| compound | symmetry | case | functional | remark | result |
|---|---|---|---|---|---|
| silver zinc gallium sulfide (AgZnGaS3) | Cm, monoclinic | - | DFT-r2SCAN | - | formation energy per atom -0.73 eV atom⁻¹ |
| Ta2WRe | Cmmm | spin-orbit: if heavy | the Boltzmann equation for a metal (r2SCAN, scaled by Ziman's formula, with PBEsol's spin-orbit correction) | - | electrical resistivity due to phonon scattering at 77 K in the Ziman approximation, using r2SCAN with any correction for spin-orbit interaction 1.02 micro-ohm cm |
| NbNOF6 | R3, rhombohedral | (3-1-24) surface | r2SCAN+rVV10 | perhaps lowered by a distortion | γ_surf 0.16 J/m^2 |
| intermetallic ReOs3 | P63/mmc, hexagonal | (30-31) surface | DFT-r2SCAN | - | work function 5.15 eV |